First-principles data

When the reaction CH3I* → CH3* + I* on Al/Ni-terminated NiAl(110) is calculated with rev-vdW-DF2, the TS C···I distance (bond cleavage) is 2.95 Å, the imaginary frequency of the transition state (magnitude, rigid slab) is 97 1/cm, the net atomic Bader charges summed over the adsorbate in the transition state is -0.33 e and the ZPE correction to the forward barrier is -0.11 eV.
When CH₃I* → CH₃* + I* on Al/Co-terminated CoAl(110) is calculated with rev-vdW-DF2 (remark: the program warned about an electronic state), the TS C···I distance (bond cleavage) is 2.89 Å, the imaginary frequency of the transition state (magnitude, rigid slab) is 239 1/cm, the net atomic Bader charges summed over the adsorbate in the transition state is -0.35 e and the ZPE correction to the forward barrier is -0.08 eV.